Relaxed structures from a DFT study of the aqueous cleavage of the Ta-O bond of TaO(OH)2-OTaO(OH)2 (a cluster model of Ta2O5) by water; 2 further explicit waters, hydrolysis

They can include metastable forms and fragments. Learned potentials proposed many of the starting structures.

The reactants' complex (10 H, 10 O and 2 Ta atoms, singlet), relaxed in B3LYP-D4 in a continuum of water:
22
pbc="F F F"
O 0.833 0.711 -3.153
Ta -0.218 1.312 -1.585
O -2.003 0.934 -0.685
O -1.103 2.67 -2.691
O 0.209 -0.476 -0.749
Ta 0.551 -1.38 0.872
O -0.292 -3.065 0.464
O 0.604 -1.655 2.792
O -1.449 -0.518 1.361
O 2.387 -1.876 0.542
O 0.784 2.327 -0.503
O 1.292 0.657 1.494
H -2.665 1.64 -0.699
H -1.824 2.495 -3.314
H 0.363 -1.117 3.559
H -1.597 -0.111 2.228
H 2.834 -1.724 -0.305
H 1.459 -0.02 -3.046
H -1.788 0.114 0.641
H 1.057 0.991 2.374
H 1.145 1.399 0.834
H -0.579 -3.307 -0.429

The products' complex (10 H, 10 O and 2 Ta atoms, singlet), relaxed in B3LYP-D4 in a continuum of water:
22
pbc="F F F"
O 1.785 2.89 2.096
Ta 0.325 1.888 1.262
O -1.244 1.592 -0.258
O -1.018 3.113 1.963
O 0.19 0.394 2.203
Ta -0.594 -2.173 -0.831
O 0.294 -3.439 -2.046
O -1.224 -0.659 -1.538
O 1.43 -1.168 -1.079
O -0.196 -2.044 1.048
O 1.416 1.346 -0.303
O -2.182 -3.274 -0.661
H -2.157 1.755 0.028
H -1.358 3.873 1.467
H -1.239 0.724 -0.789
H 2.186 -1.617 -0.668
H -0.033 -1.172 1.492
H 2.677 2.513 2.152
H 1.466 1.916 -1.086
H 1.459 -0.211 -0.772
H -3.029 -3.085 -1.091
H 1.044 -3.159 -2.592
